Computed values

compound	space group	case	theory	remark	result
N_O in amorphous In-Zn oxide (In:Zn = 5:1)	-	on a fourfold-coordinated O site with Zn (1.97, 2.01 Å) and In (2.16, 2.18 Å) neighbors in the defect-free host	hybrid DFT (HSE06)	a learned potential made the glass; not checked against measurements, and a related check on crystals missed; one site in one model	energy of reaction of ½N2 with the oxygen vacancy of charge 0 to give a filled site of charge -1 (Fermi level at the bottom of the conduction band, negative if energetically favourable) 0.38 eV; energy of reaction of ½N2 with the oxygen vacancy of charge +2 to give a filled site of charge -1 (Fermi level at the bottom of the conduction band, negative if energetically favourable) 1.66 eV
gaseous HBr	-	-	ωB97X-D3(BJ)	-	net dipole moment 0.95 D
reaction RhCp(CO)2* + O* → RhCp(CO)* + CO2* on Rh(111) precovered with 10.2 O per nm²	-	slab area 1.57 × 10⁻¹⁴ cm² per cell	optB88-vdW//rev-vdW-DF2	the same calculation in rev-vdW-DF2 missed its lab check on clean surfaces' barriers	activation energy relative to the separately adsorbed reactants 1.16 eV
glassy SiO_x at x = 1.75 (Si40O70 structural model)	-	reaction Si-Si + H2O → Si-OH + H-Si of one molecule with one Si-Si bond, at one 2.35 Å bond picked for a low product and as typical, with the attacked Si bonded to 3 O and 1 Si, and the leaving Si to 3 O and 1 Si at angles of 102°, 103° and 132° to the bond	r2SCAN+rVV10	the glass is a bond-switching model	computed supercell bandgap at the Γ point prior to insertion of the molecule 4.66 eV; computed supercell band gap at Γ with the unreacted molecule nearby 4.66 eV; computed Eg(Γ) at the transition state 4.71 eV; computed Γ–Γ gap of the periodic cell in the product configuration 4.72 eV
gaseous SnH3Cl	-	name: chlorotrihydridotin	B2GP-PLYP-D3(BJ)//ωB97X-D3(BJ)	not checked against measurements	ionization energy without geometry relaxation 11.09 eV; adiabatic ionisation energy 10.64 eV; EA_adiab 0.50 eV; negative-ion vertical detachment energy 2.15 eV
gas-phase reaction [AlMe2(OAc)]2 → 2 AlMe2(OAc)	-	-	a collision-limit estimate on PBE0-D3(BJ)	not checked against measurements	log10 of the upper limit to the high-pressure-limit rate constant (s⁻¹) at 200 °C 5.7; log10 of the upper limit to the high-pressure-limit rate constant (s⁻¹) at 300 °C 8.0; log10 of the upper limit to the high-pressure-limit rate constant (s⁻¹) at 400 °C 9.7
gas-phase dissociative ionization e⁻ + SnCl3(OEt) → SnCl3 + OEt⁺ (rearranged) + 2 e⁻	-	-	ωB97M-V//ωB97X-D3(BJ)	not checked against measurements	thermochemical threshold Eth(0 K) 9.31 eV
Cl at an interstitial site in amorphous In-Ga-Zn oxide (In:Ga:Zn = 5:1:3 at. ratio)	-	charge -1, as a chloride ion, with Cl bonded to Zn at 2.49 Å, Zn at 2.72 Å, In at 2.74 Å	DFT (r2SCAN)	a learned potential made the glass	highest harmonic wavenumber of the defect with the host atoms frozen 243 cm-1; net charge on that Cl (Bader partitioning) -0.70 e
Ru (0001), bare	-	tricarbonyl(2,3-dimethylbutadiene)ruthenium adsorbed on a full inhibitor layer of ethanol (bound by EtOH → C2H5O* + ½ H2; 5.7 per nm²), less one molecule per cell,, 1.57 nm² of surface per supercell	rev-vdW-DF2//r2SCAN+rVV10	not checked against measurements; it binds more strongly between the inhibitors	molecular adsorption energy (negative if bound) -0.33 eV
surface-bound CH3 on the Ni-terminated (100) plane of delta-phase Ni2Si (unit-cell axes b < a < c)	-	slab area 1.05 × 10⁻¹⁴ cm² per cell	rev-vdW-DF2	not checked against measurements	average E_ads at 1.0 adsorbates/nm², negative for exothermic adsorption -2.18 eV; average E_ads at 3.8 adsorbates/nm², negative for exothermic adsorption -2.16 eV; average E_ads at 5.7 adsorbates/nm², negative for exothermic adsorption -2.08 eV; average E_ads at 6.7 adsorbates/nm², negative for exothermic adsorption -2.04 eV; average E_ads at 7.6 adsorbates/nm², negative for exothermic adsorption -2.00 eV; average E_ads at 8.6 adsorbates/nm², negative for exothermic adsorption -1.88 eV
two-atom system of uncharged Cl and Xe in free space	-	lowest state identified, atoms colliding head-on, vs. initial relative kinetic energy	scalar-relativistic ωB97M-V	not checked against measurements	distance of closest approach r0 at E = 1 eV 2.319 Å; distance of closest approach r0 at E = 3 eV 2.082 Å; distance of closest approach r0 at E = 10 eV 1.774 Å; distance of closest approach r0 at E = 30 eV 1.473 Å; distance of closest approach r0 at E = 100 eV 1.156 Å; distance of closest approach r0 at E = 300 eV 0.858 Å
amorphous In-Ga-Zn-O (In:Ga:Zn = 2:2:1)	-	O atom (bonded to 3 In and 1 Zn; 2.90 Å from the defect) at interstitial H (charge -1; as a hydroxyl; nearest metals Zn at 2.5 Å, In at 2.7 Å, Zn at 2.7 Å, In at 3.0 Å and Ga at 3.1 Å)	HSE06 on r2SCAN geometries	such values missed their lab check; a learned potential made the glass; metals trap two of the electrons, and in HSE06 such forms are almost never as stable as charge +1	C_Q(¹⁷O) 1.84 MHz
(Sc, F)-codoped ZrO2 in the antipolar Pbca structure (6.25% cation and 3.12% anion substitution, respectively)	-	σ = 0, single SQS configuration, Zr30Sc2O62F2	r2SCAN+rVV10	not checked against measurements	energy relative to the polar orthorhombic Pca2_1 phase -12.6 meV per formula unit
TaN(001)/amorphous SiO2/TaN(001) structure with its oxygen content raised by 4.0 atoms per nm²	-	at interface 2	hybrid DFT (HSE06)	one small model of the interface; this method failed its lab check	ΦBn = EC(oxide) − EF(metal) 3.28 eV
(101) surface of α-cristobalite SiO2 with a single-silanol density of 4.9 nm⁻²	-	etch step (*O)3Ti(OH) + HF(g) + H2O(g) → (*O)3TiF + H2O(g) + H2O(g) (HF replacing OH, with H2O as the proton's relay; Ti in place of the reacting Si atom), simulation box with 1.63 nm² in-plane area	HSE06-D3(BJ)//r2SCAN+rVV10 with a ωB97M-V cluster correction	r2SCAN+rVV10 missed its lab check on barriers; a barrierless path may exist; a higher saddle may lie on the way; the saddle covers only a later part of the step	activation energy Ea referenced to the path's starting point 0.11 eV; ΔETS vs. isolated reactants -1.54 eV; overall barrier height (greatest energy of any state above any preceding one, desorption steps included) 1.30 eV
aminated (001) surface of monoclinic HfO2 with 3.8 bridging NH2 and 3.8 bridging OH groups per nm²	-	C atom (bonded to 2 C and N) of intact adsorbed aniline, coverage 0.95 × 10¹⁴ cm⁻²	HSE06 ΔSCF on r2SCAN+rVV10 geometries	its lab check passed, but had no case like this; the surface is metastable, as it has a lower form	C 1s BE (vs. E_vac of the adsorbate-free surface, one-point calibration to experiment) 290.74 eV
zinc blende GaN with Sc on 33.3% of the cation sites	-	stress-free, one quasi-random Ga32Sc16N48 cell	HSE06 on r2SCAN+rVV10 geometries	not checked against measurements	ΔE vs. wurtzite (B4) 35.7 meV per formula unit
bixbyite In2O3	Ia-3	C on O's site next to a vacancy of O, charge +1, spin 1/2, about C1 symmetry, nucleus: In with 1 C at 2.11 Å and 4 O at 2.11 to 2.26 Å, 2.11 Å from the atom with the most spin	DD-PBE0 on HSE06 geometries	this charge is never the stable one; the isotropic part lacks core polarization	¹¹⁵In isotropic hyperfine constant -317 MHz; anisotropic ¹¹⁵In hyperfine interaction constant b (A∥ = a + 2b) 4.68 MHz
Cr(CO)6 adsorbed at the bare (110) facet of NiAl	-	molecular adsorbate, areal density 1.08 nm⁻²	r2SCAN+rVV10	at best metastable, as a reacted form is lower in r2SCAN+rVV10	net atoms-in-molecules (Bader) charge on the adsorbate -1.46 e; ΔWF on adsorption 0.04 eV
Cu (111), bare	-	Hf(NO3)4 adsorbed on a full inhibitor layer of butanethiol (bound by BuSH → C4H9S* + ½ H2; 6.1 per nm²), less one molecule per cell,, 1.48 nm² of surface per supercell	optB88-vdW//r2SCAN+rVV10	not checked against measurements; the adsorbed precursor is ionized, so this holds only at about one per cell	molecular adsorption energy (negative if bound) -1.23 eV
HfB12	Fm-3m	r2SCAN structure	LAK	-	ρ₀λ product (constant mean free path approximation) 13.0 ×10⁻¹⁶ Ω m²
amorphous In-Ga mixed oxide with a molar In-to-Ga ratio of 2:1	-	O atom (neighbours In at 2.08 Å (which has 5 O), In at 2.10 Å (6 O), In at 2.24 Å (6 O); 2.49 Å from the defect) at an O vacancy (charge 0; the missing O was bonded to 4 In; nearest metals In at 1.9 Å, In at 2.1 Å, In at 2.2 Å, In at 2.6 Å and In at 3.6 Å)	HSE06 on r2SCAN geometries	such values missed their lab check; a learned potential made the glass; it may ionize in a larger cell	C_Q(¹⁷O) 5.64 MHz; EFG asymmetry parameter η 0.33
adlayer of atomic Ti on Si/Ti-terminated C54-TiSi2(131) (axes a < b < c)	-	slab area 1.11 × 10⁻¹⁴ cm² per cell	optB88-vdW//rev-vdW-DF2	not checked against measurements; lies above a mixture of thinner and denser layers in rev-vdW-DF2; the program warned about an electronic state	E_form per adsorbate (mean, 10.9 nm⁻², μ_Ti = bulk Ti) 0.13 eV; E_form per adsorbate (mean, 12.7 nm⁻², μ_Ti = bulk Ti) 0.11 eV
Nb	Im-3m, No. 229	under (112)[-1-11] shear, all other stress components relaxed	DFT (PBEsol)	the same calculation in r2SCAN missed its lab check	theoretical shear strength at the first true-stress peak 7.01 GPa
t-HfO2:Bi (P42/nmc) with 6.25% Bi on the cation sublattice and 1.56% charge-compensating V_O on the O sublattice	-	σ = 0, single SQS configuration, Hf30Bi2O63	DFT (PBEsol)	not checked against measurements; the tetragonal cell is distorted, and is tetragonal only on average	shortest pseudocubic lattice parameter 5.090 Å; second-longest pseudocubic lattice parameter 5.099 Å; pseudocubic long-axis length 5.163 Å
β-Si3N4	-	point defect H_N, neutral defect at the 2c nitrogen position on the 3-fold axis, hydrogen off-site after relaxation, direction-averaged	HSE06 (partly with r2SCAN force constants) + T-matrix and Boltzmann transport	the same calculation in r2SCAN missed its lab check; this method makes the pure crystal's conductivity far too high; rough, as an atom is too loosely held to be harmonic	phononic thermal conductivity at 300 K with 1 × 10¹⁷ defects per cubic centimeter 204 W/(m·K); κ_lat(300 K) at a defect concentration of 1×10¹⁸ cm⁻³ 199 W/(m·K); lattice thermal conductivity (LTC) with 1 × 10^19 defects/cm^3 at T = 300 K 164 W/(m·K); κL at 300 K with 1 × 10²⁰ defects/cm³ 79.1 W/(m·K)
HfO2 (polar orthorhombic, Pca2_1) co-doped with La on 3.12% and Sc on 3.12% of cation sites, with charge-compensating vacancies on 1.56% of the O sublattice	-	cell and ions relaxed to zero stress, single Hf30LaScO63 SQS cell, single-domain state, 1 along the long axis, 3 along P measured from the fluorite phase	DFT (r2SCAN)	not checked against measurements	stiffness coefficient C11 368 GPa; stiffness coefficient C22 386 GPa; stiffness coefficient C33 389 GPa; stiffness coefficient C23 124 GPa; stiffness coefficient C13 107 GPa; stiffness coefficient C12 138 GPa
bare Co(0001) facet	-	reaction MoO2Cl* → MoO2* + Cl* (further dissociation; following MoO2Cl2 → MoO2Cl* + Cl*; the grafted Mo is bonded to four Co of the surface), slab model with a 0.84 nm² lateral cell	transition-state theory on rev-vdW-DF2//r2SCAN+rVV10	not checked against measurements	log k (base 10, s⁻¹), 100 °C 3.3; log k (base 10, s⁻¹), 200 °C 5.3; log k (base 10, s⁻¹), 300 °C 6.6; log k (base 10, s⁻¹), 400 °C 7.5
the gas-phase ligand exchange In(CH3)3 + SiCl4 → In(CH3)2Cl + SiCl3CH3	-	-	ωB97M-V//ωB97X-D3(BJ)	-	Eckart transmission coefficient for the highest-energy transition state at 100 °C 1; Eckart transmission coefficient for the highest-energy transition state at 200 °C 1; Eckart transmission coefficient for the highest-energy transition state at 300 °C 1; Eckart transmission coefficient for the highest-energy transition state at 400 °C 1
unmodified (10-10) surface of B4-type (wurtzite) ZnO	-	ligand transfer O* + SF4 → O-SF3* + F*, which hands F to a top Zn atom (originally bonded to 3 O), periodic surface cell, 1.34 nm² in area	HSE06-D3(BJ)//r2SCAN+rVV10	not checked against measurements	reactant adsorption energy before reaction (negative means binding) -1.27 eV; ΔE_rxn (separated reactants → product) -1.31 eV
SiCl* + H* → HCl* + Si* on the silicon-terminated (110) surface of Mo5Si3	-	-	harmonic transition-state theory on RPBE//rev-vdW-DF2	-	log10(kf/s⁻¹) at 200 °C, per site at unit coverages -8.7; log10(kf/s⁻¹) at 300 °C, per site at unit coverages -4.8; log10(kf/s⁻¹) at 400 °C, per site at unit coverages -2.0; log10 of the reverse rate coefficient in s⁻¹ per surface site at 300 °C, for unit coverages of the reacting species 7.8
single titanium adatom on the clean (100) surface of silicon with a p(2×2) buckled-dimer reconstruction	-	-	DFT (PBEsol)	the same calculation in r2SCAN+rVV10 missed its lab check on barriers; assumes that the spin changes freely along the path	Ed (hopping, easiest direction) 1.808 eV